compound & method & shortest bond from adsorbate C to surface Mo [Å] & shortest bond from adsorbate H to surface Mo [Å] & shortest bond from adsorbate O to surface Mo [Å] & longest C-C bond length within the adsorbate [Å] & longest C-H bond length within the adsorbate [Å] & C-O bond length within the adsorbate [Å] \\
\hline
CH3C(O)CHCHCHCHCH adsorbed on Mo(110) & rev-vdW-DF2 & 2.17 & 2.02 & 2.13 & 1.50 & 1.16 & 1.38 \\